Simulation summary

[r2SCAN] trigonal ordered In₀.₂₅Ga₀.₇₅N (space group No. 156): shortest Ga–N distance = 1.92 Å, shortest In–N distance = 2.08 Å
[r2SCAN] TiSn9O20 (space group C2/m): shortest Ti–O distance = 1.97 Å, shortest Sn–O distance = 2.05 Å
[r2SCAN] rhombohedral Hf₄C₃ (space group No. 166): shortest Hf–C distance = 2.24 Å
[r2SCAN] SrBiF5 (space group C2/c): shortest Bi–F distance = 2.34 Å, shortest Sr–F distance = 2.54 Å
[r2SCAN+U] Ca2FeGaO5 (space group Pnma): shortest Ga–O distance = 1.82 Å, shortest Fe–O distance = 1.96 Å, shortest Ca–O distance = 2.31 Å
[r2SCAN+rVV10] Ba2BiInSe5 (space group Cmc21): shortest In–Se distance = 2.55 Å, shortest Bi–Se distance = 2.73 Å, shortest Ba–Se distance = 3.26 Å
[r2SCAN] monoclinic Cu₂BS₃ (space group No. 9): shortest B–S distance = 1.91 Å, shortest Cu–S distance = 2.23 Å
[r2SCAN] monoclinic AgGaOS (space group No. 14): shortest Ga–O distance = 1.86 Å, shortest Ga–S distance = 2.21 Å, shortest Ag–S distance = 2.46 Å